- Y₃Au₃Ag₃Al₂Ga [Imm2], +3.6% strain applied along the [001] axis: r2SCAN (remark: without LO-TO splitting) highest Γ-point phonon frequency 214 cm⁻¹
- Ca₃AgIn₂ [P4/mmm]: HSE06 (remark: without LO-TO splitting) highest Γ-point phonon frequency 182 cm⁻¹
- Mg₂Si₂Bi₃Sb [C2]: PBEsol (remark: without LO-TO splitting) highest Γ-point phonon frequency 312 cm⁻¹
- ilmenite-type CaSnO₃, -1% strain applied along the [112̄0] axis: CAM-B3LYP (remark: without LO-TO splitting) highest Γ-point phonon frequency 647 cm⁻¹
- InAlWO₆ [P3̄1c], biaxial ε∥ = +2%, (0001) plane: r2SCAN+D3(BJ)-ATM (remark: without LO-TO splitting) highest Γ-point phonon frequency 812 cm⁻¹
- Ca2AgGa [Fm-3m]: rev-vdW-DF2 (remark: without LO-TO splitting) highest Γ-point phonon frequency 192 cm⁻¹
- NaLiZnSe₂ [P3m1]: AM05 (remark: without LO-TO splitting) highest Γ-point phonon frequency 380 cm⁻¹
- Ta₃C₂As [P6₃/mmc]: PBEsol (remark: without LO-TO splitting) highest Γ-point phonon frequency 619 cm⁻¹
- cubic BaMoO₃, +0.5% strain applied along the [001] axis: HSE06 (remark: without LO-TO splitting) highest Γ-point phonon frequency 546 cm⁻¹
- Ag2Se [P-3m1]: vdW-DF-cx (remark: doubtful: it relaxed to a cell whose proportions differ from the given one's by over 8%; without LO-TO splitting) highest Γ-point phonon frequency 125 cm⁻¹
- MgNa₂SnSSe₃ [Cm], constrained to the MgAg₂SnSSe₃ lattice: PET-OMat-S (machine-learned potential) (remark: without LO-TO splitting) highest Γ-point phonon frequency 332 cm⁻¹
- MgHf₂C [R3̄m]: PBEsol (remark: without LO-TO splitting) highest Γ-point phonon frequency 607 cm⁻¹
- MnFe₂Pt [I4/mmm], constrained to the MnFe₂Ni lattice: MACE-MPA-0 (machine-learned potential) (remark: without LO-TO splitting) highest Γ-point phonon frequency 285 cm⁻¹
- Bi₂SSe₂ [R3̄m]: PET-OMAD-S+D3(BJ) (machine-learned potential) (remark: without LO-TO splitting) highest Γ-point phonon frequency 219 cm⁻¹
- LiSb3O4Br2 [Amm2]: r2SCAN (remark: without LO-TO splitting) highest Γ-point phonon frequency 555 cm⁻¹
- CsRbSn₂O₃ [R3̄m], biaxially strained by -2.4% in the (101̄0) plane, cell otherwise fixed: LDA (remark: without LO-TO splitting) highest Γ-point phonon frequency 694 cm⁻¹